First-principles data

Calculations on HfTi3MoTe10 (space group P3m1) with MS-B86bl (remark: doubtful: it includes the strain energy of another functional's geometry) yield a formation energy from the elements of -0.59 eV/atom. Calculations on Sc2Ir3PdSi4 (space group P-4m2) with GGA-PBEsol yield a formation energy from the elements of -0.95 eV/atom. With PET-MAD-S 1.6 (machine-learned potential), we obtain for orthorhombic Ga2 In2 S1 Se3 (space group Fmm2) a formation energy from the elements of -0.61 eV/atom. With LDA, we obtain for orthorhombic Al1 As2 B4 P3 (space group Imm2) (remark: doubtful: it includes the strain energy of another functional's geometry) a formation energy from the elements of -0.19 eV/atom. Experimentally, Ni2Al3 (P-3m1) has a formation enthalpy of -282.4 kJ/mol (hexagonal, 298 K). Calculations on delta-Ni2Al3 with AM05 yield a formation energy from the elements of -0.59 eV/atom. Calculations on monoclinic Nb1 Pt2 S3 Se3 (space group Cm) with rev-vdW-DF2 yield a formation energy from the elements of -0.57 eV/atom. Calculations on LiCuIn2Se2S2 (space group C2) with PBEsol+D3 yield a formation energy from the elements of -0.75 eV/atom. With LAK, we obtain for SrMg2Ni (space group Cmcm) (remark: doubtful: it includes the strain energy of another functional's geometry) a formation energy from the elements of -0.03 eV/atom. Calculations on orthorhombic As1 Ga1 N1 Sb1 (space group Pmm2) with LDA (remark: doubtful: it includes the strain energy of another functional's geometry) yield a formation energy from the elements of 0.16 eV/atom. Calculations on Mg4SnS3Te2 (space group R3m) with r²SCAN+rVV10 yield a formation energy from the elements of -1.13 eV/atom. Calculations on In4BPSb4 (space group R3m) with PET-OMat-S (machine-learned potential) yield a formation energy from the elements of 0.28 eV/atom. Calculations on orthorhombic As2 Fe1 Nb4 Zr2 (space group Amm2) with GGA-PBEsol yield a formation energy from the elements of -0.47 eV/atom. With HSE, we obtain for BaAgPb6 (space group P4/mmm) (remark: doubtful: it includes the strain energy of another functional's geometry) a formation energy from the elements of -0.19 eV/atom. With r²SCAN+D3(BJ), we obtain for trigonal S1 Se1 Te2 W2 (space group P3m1) a formation energy from the elements of -0.38 eV/atom. Calculations on tetragonal Ba2 Ca1 Ru1 Se6 (space group I4/m) with HSE (remark: doubtful: it includes the strain energy of another functional's geometry) yield a formation energy from the elements of -1.30 eV/atom. Calculations on tetragonal Ag1 Mo1 Ni2 (space group P4/mmm) with rMS-RPBEl (remark: doubtful: it includes the strain energy of another functional's geometry) yield a formation energy from the elements of 0.11 eV/atom. Calculations on trigonal S7 Sn5 (space group P-3m1) with mBEEF (remark: doubtful: it includes the strain energy of another functional's geometry) yield a formation energy from the elements of -0.31 eV/atom. Calculations on ScSbSeTe2 (space group R3m) with PET-OMat-S+D3(BJ) (machine-learned potential) yield a formation energy from the elements of -0.79 eV/atom. With r²SCAN, we obtain for orthorhombic Ag1 Cu4 Ir3 (space group Pmm2) (remark: doubtful: it includes the strain energy of another functional's geometry) a formation energy from the elements of 0.17 eV/atom. Calculations on orthorhombic Al7 Lu3 (space group Cmmm) with GGA-PBEsol yield a formation energy from the elements of -0.29 eV/atom. Calculations on trigonal As1 B1 Ca1 O5 (space group P3_121) with GGA-PBEsol yield a formation energy from the elements of -2.26 eV/atom. With MACE-MPA-0 (machine-learned potential), we obtain for InGa2NAsP (space group Pm) (Pm order with 56% unlike pairs) a formation energy from the elements of -0.20 eV/atom. Calculations on CuAl2-type Ta2Ni (space group I4/mcm) with PET-OMat-S (machine-learned potential) yield a formation energy from the elements of -0.24 eV/atom. Calculations on tetragonal In1 Ni4 Sb1 Sn2 (space group I4/mmm) with LDA yield a formation energy from the elements of 0.07 eV/atom. Calculations on hexagonal Cu1 Te2 Ti6 (space group P-62m) with PET-MAD-S 1.6 (machine-learned potential) yield a formation energy from the elements of -0.42 eV/atom. Calculations on CGe14Si (space group P3m1) with GGA-PBEsol yield a formation energy from the elements of 0.19 eV/atom. With SCAN, we obtain for Ag2Si3 (space group P-3m1) (remark: doubtful: it includes the strain energy of another functional's geometry) a formation energy from the elements of 0.45 eV/atom. Calculations on orthorhombic C3 Ti3 Zr1 (space group Cmcm) with MACE-MPA-0 (machine-learned potential) yield a formation energy from the elements of -0.78 eV/atom. Calculations on tetragonal Cr8 Ni1 (space group I4/mmm) with GGA-PBEsol yield a formation energy from the elements of 0.10 eV/atom. Calculations on orthorhombic Au1 Sn2 Sr1 (space group Cmcm) with GGA-PBEsol yield a formation energy from the elements of -0.61 eV/atom. Calculations on hexagonal Ag1 La1 Pb1 (space group P6_3mc) with HSE yield a formation energy from the elements of -0.64 eV/atom. With GGA-PBEsol, we obtain for rhombohedral Hg4 Se3 Te1 (space group R3m) a formation energy from the elements of -0.16 eV/atom.